Simulation summary

formula  symmetry  functional  result
AuLaSe3Sr  Pnma, orthorhombic  r²SCAN+rVV10  calculated least direct gap with spin-orbit coupling 1.55 eV
AgBiO8S2  R-3, rhombohedral  r²SCAN shifted to the HSE06 gap+SOC  refractive index at long wavelengths 1.87; electronic permittivity 3.49; refractive index at 589 nm 1.91; birefringence at long wavelengths 0.021; birefringence at 589 nm 0.024; Abbe number 32
CoIn3Sc4  P4/mmm, tetragonal  r²SCAN  plasma frequency 3.79 eV; rms Fermi velocity 5.48 ×10⁵ m/s; resistivity times mean free path 20.9 ×10⁻¹⁶ Ω m²; lowest plasma frequency 2.58 eV; highest plasma frequency 4.27 eV; resistivity times mean free path along best axis 16.4 ×10⁻¹⁶ Ω m²
Cu2HgSeSnTe3  Cm, monoclinic  r²SCAN+rVV10  elastic constant (C46) -0.4 GPa